Calculated properties

Within vdW-DF-C09, N substituting for S (site 2 of 3) in Ti5S8 [C2/m] (1 in 16) (remark: doubtful: it includes the strain energy of another functional's geometry) is found to have a substitution energy of 0.44 eV.
W_V (next to 6 N) in VRuCN [P3m1] (1 in 8) was studied in PBEsol, where its substitution energy equals 1.39 eV.
Hg_Cd (next to 1 S and 3 Se) in Cd4SSe2Te [P3m1] (1 in 16) was studied in SevenNet-0 (machine-learned potential), where its substitution energy equals 0.92 eV.
Cd_Sb (next to 6 Se) in GeSb2Se2Te2 [R3m] (1 in 8) was studied in LDA (remark: doubtful: it includes the strain energy of another functional's geometry), where its substitution energy equals -0.38 eV.
Sc_Sr in NbTiSr2O6 [I4/m] (1 in 6) was studied in PET-MAD-S 1.6 (machine-learned potential), where its substitution energy equals 1.58 eV.
N_P (next to 4 Ga) in Ga2InP2As [P3m1] (1 in 8) was studied in LDA, where its substitution energy equals 1.07 eV.
Within PET-OMat-S (machine-learned potential), W_Ti in C54 titanium disilicide [Fddd] (1 in 12) is found to have a substitution energy of 0.49 eV.
Within MACE-MPA-0 (machine-learned potential), Si substituting for N (site 4 of 4) in AlBN2 [R3m] (1 in 16) is found to have a substitution energy of 4.67 eV.
Bi_Ge in GeSi4C [P3m1] (1 in 4) was studied in RPBE (remark: doubtful: it includes the strain energy of another functional's geometry), where its substitution energy equals 2.36 eV.
Zn substituting for Ga in GaIn3N4 [P-43m] (1 in 4) was studied in PBEsol+D3 (remark: doubtful: it includes the strain energy of another functional's geometry), where its substitution energy equals 2.03 eV.
S_N (next to 6 Zr) in Zr2Hf2CN3 [R3m] (1 in 12) was studied in optB88-vdW (remark: doubtful: it includes the strain energy of another functional's geometry), where its substitution energy equals 1.93 eV.
Within r2SCAN, Sr_Th in Tc2ThSi2 [I4/mmm] (under +1.6% of biaxial strain in the (001) plane (on the ordered crystal's own axes), 1 in 5) is found to have a substitution energy of 1.64 eV.
Within PET-OMat-S (machine-learned potential), Ti_Zr in FeV3Zr2 [R-3m] (1 in 8) is found to have a substitution energy of 0.02 eV.
Cd substituting for Al in MnFe2Al [Immm] (under +0.75% of biaxial strain in the (100) plane ({110} on the underlying cubic axes), 1 in 8) was studied in MACE-MPA-0+D3(BJ) (machine-learned potential), where its substitution energy equals 3.06 eV.
Sb_Ge in MgGeP2 (magnesium germanium phosphide) [I-42d] (1 in 8) was studied in BLYP (remark: doubtful: it includes the strain energy of another functional's geometry), where its substitution energy equals 1.29 eV.
Cd substituting for In (site 2 of 3) in Th3In5 [Cmcm] (1 in 20) was studied in MACE-MPA-0 (machine-learned potential), where its substitution energy equals 0.39 eV.